Q: What does HSE06 on r2SCAN+rVV10 geometries give for non-polar orthorhombic (Pbcn) HfO2 with Ce on 12.5% of the cation sites, with the dopants clustered on neighbouring sites (Hf28Ce4O64 supercell, cell shape and volume relaxed to zero stress) (remark: not checked against measurements)?
A: The ΔE relative to the polar Pca2_1 phase is 4.6 meV per formula unit.

Q: What does DFT (r2SCAN) give for Y-doped rocksalt AlN with 16.7% of the cation sites substituted (zero pressure, one Al40Y8N48 SQS) (remark: the same calculation in r2SCAN+rVV10 missed its lab check)?
A: The total energy difference with respect to the wurtzite phase is 311.1 meV per formula unit.

Task: estimate the DFT (PBEsol) result for the band of the Ge-Si stretch of SiH3 bonded to Ge (2 modes per cell) at the reacting site after the step Si2H6(g) → SiH3* + SiH3* (at two bonded surface atoms (bare Ge and bare Ge)) on otherwise hydrogen-terminated Si(110) surface (in-plane cell area of 1.3 nm²) (remark: not checked against measurements; the product may have lower forms; rough, from few k-points).
Answer: total in-plane IR intensity per cell (both components added) 1.7 km/mol

Q: What does r2SCAN+rVV10//rev-vdW-DF2 give for *RhCl(PF3)2 → *Rh(PF3)2 + *Cl on Rh(111) predosed with hydrogen to 5.1 atoms nm⁻² (in-plane cell area 1.57 nm²) (remark: the same calculation in rev-vdW-DF2 missed its lab check on clean surfaces' barriers; the slab's lower magnetic state isn't used)?
A: The saddle-point energy with respect to the gaseous reactant is -3.55 eV and the ΔETS relative to the clean surface (gas-phase reference for both) is 0.11 eV.